Computed values

SrAl2Si2 in P-3m1, No. 164, geometry optimized at the r²SCAN level; HSE06 + Boltzmann transport with a constant mean free path (remark: the same calculation in r2SCAN missed its lab check; its Fermi surface is small, so slight doping could change this greatly; the mean Hall coefficient's sign depends on the scattering that is assumed; so anisotropic that a polycrystal's value can lie far from the mean); ordinary low-field Hall coefficient RH for B ∥ a at 295 K (negative for electrons) -97.0 ×10⁻¹⁰ m³/C; normal Hall coefficient at 295 K in a weak magnetic field parallel to c (negative for n-type conduction) -71.5 ×10⁻¹⁰ m³/C; 295 K ordinary Hall coeff. (low field, avg. over directions, − for electrons, + for holes) -88.5 ×10⁻¹⁰ m³/C
Bi2PdO4 in I4cm, No. 108, geometry optimized at the r²SCAN level; r²SCAN + Boltzmann transport with a constant mean free path (remark: this method missed its lab check; it has a gap, or nearly one, in some functional, so may be no metal); ordinary low-field Hall coefficient RH for B ∥ a at 295 K (negative for electrons) 11.9 ×10⁻¹⁰ m³/C; normal Hall coefficient at 295 K in a weak magnetic field parallel to c (negative for n-type conduction) -59.1 ×10⁻¹⁰ m³/C; 295 K ordinary Hall coeff. (low field, avg. over directions, − for electrons, + for holes) -11.8 ×10⁻¹⁰ m³/C
Rh2B in Pnma, No. 62, at the r2SCAN equilibrium geometry, lattice constants ordered b < a < c; LAK + Boltzmann transport with a constant mean free path (remark: the same calculation in r2SCAN missed its lab check; a component's sign depends on the scattering that is assumed); ordinary low-field Hall coefficient RH for B ∥ a at 295 K (negative for electrons) 0.341 ×10⁻¹⁰ m³/C; weak-field ordinary Hall coefficient at 295 K with the magnetic field along the b axis -2.58 ×10⁻¹⁰ m³/C; normal Hall coefficient at 295 K in a weak magnetic field parallel to c (negative for n-type conduction) 0.799 ×10⁻¹⁰ m³/C; 295 K ordinary Hall coeff. (low field, avg. over directions, − for electrons, + for holes) -0.479 ×10⁻¹⁰ m³/C
body-centered cubic magnesium, geometry optimized at the r²SCAN level; LAK + Boltzmann transport with a constant mean free path (remark: the same calculation in r2SCAN missed its lab check; the lattice has imaginary phonons at 295 K in one or more functionals); ordinary low-field Hall coefficient RH at 295 K (negative for electrons) -0.559 ×10⁻¹⁰ m³/C